DFT results

ωB97X-D3(BJ) predicts that gaseous IrBr4⁻ (triplet, anion of: iridium tetrabromide) has a Ir-Br distance (center to ligand) of 2.405 Å, a smallest Br-Ir-Br angle of 90 degrees and a largest Br-Ir-Br angle of 169 degrees.
ωB97X-D3(BJ) predicts that gaseous IrBr⁻ (quartet, anion of: iridium monobromide) (remark: a ground state's spin is unsure) has a Ir-Br distance of 2.498 Å.